Computed values

monoclinic Nb$_{5}$VN$_{3}$ (space group Cm), ε$_{biax}$ = +0.75% in the (001) plane | r2SCAN+rVV10 | density of states within about 0.2 eV of the Fermi level 0.429 states/eV per atom
hexagonal PdSn (space group P6$_{3}$/mmc) | PBEsol | density of states within about 0.2 eV of the Fermi level 0.467 states/eV per atom | mean Fermi velocity 8.106 10⁵ m/s